With MACE-MPA-0 (machine-learned potential), we obtain for tetragonal BiO2 [#141] an energy relative to the fluorite structure of -68.58 meV/atom.

With r2SCAN, we obtain for anatase-type ZrO2 an energy relative to the fluorite structure of -8.12 meV/atom.

Calculations on cubic LaH2 (initial structure: I4/mmm) with TPSS (remark: doubtful: it includes the strain energy of another functional's geometry) yield an energy relative to the fluorite structure of 0.57 meV/atom.

Calculations on orthorhombic SrF2 [#62] with PET-MAD-S 1.6+D3(BJ) (machine-learned potential) yield an energy relative to the fluorite structure of 26.26 meV/atom.

Calculations on hexagonal RuSi2 [#191] with PET-OMat-S (machine-learned potential) yield an energy relative to the fluorite structure of 551.4 meV/atom.

Calculations on HfO2 [P42/nmc] with PBEsol yield an energy relative to the fluorite structure of -23.01 meV/atom.

Calculations on orthorhombic CaF2 [#26] with PET-MAD-S 1.6+D3(BJ) (machine-learned potential) yield an energy relative to the fluorite structure of 208.6 meV/atom.

Calculations on cotunnite-type ThO2 with LDA yield an energy relative to the fluorite structure of 135.9 meV/atom.